Simulation summary

r2SCAN meta-GGA gives a freestanding nanowire (growth direction [100], diameter 1.47 nm) of cubic Al1 Os1 (Pm-3m) (38 atoms per unit cell, composition Al19Os19) (remark: this method missed its lab check on elements' work functions; magnetic here, unlike the bulk, perhaps spuriously) a work function of 4.56 eV. PBEsol on rescaled r²SCAN geometries gives a freestanding 0.79 nm (10-10) film of hexagonal niobium disilicide (NbSi2) (P6_222) (11 atomic planes thick, silicon outermost on each side, initially 0.66 Å from the silicon plane beneath) (remark: this method missed its lab check on elements' work functions) a work function of 4.42 eV. RPBE on rescaled r²SCAN geometries gives a freestanding nanowire (growth direction [110], diameter 1.71 nm) of tetragonal titanium aluminide (TiAl) (P4/mmm) (Al20Ti20 repeat unit of 40 atoms, indices of the 4-atom cell) (remark: this method missed its lab check on elements' work functions) a work function of 4.08 eV. RPBE on rescaled r²SCAN geometries predicts that a free-standing 1.26 nm thick (101) film of Ru2Al3 (I4/mmm) (21 atomic layers, both faces Al-terminated and cut 0.58 Å above the next Al layer) (remark: this method missed its lab check on elements' work functions) has a work function of 3.90 eV.